First-principles data

According to HSE06+BSE, tetragonal Ga1 O3 Y1 (P4mm, #99) has a refractive index at 589 nm with excitons of 2.074.
At the PET-OMat-S (machine-learned potential) level, MgLaNi2Sb2 (P-3m1) (remark: without LO-TO splitting) shows a highest zone-center phonon of 245 cm-1.